Calculated properties

| Compound | Symmetry | Case | Theory | Closest N-Ru contact [Å] |
|---|---|---|---|---|
| Ru | P6_3/mmc | interstitial N paired with F sitting off-centre in the Ru vacancy, 96-site supercell, F–N distance 2.47 Å, no shared host neighbors, F coordinated by 3 Ru and N by 5 Ru | r2SCAN | 1.98 |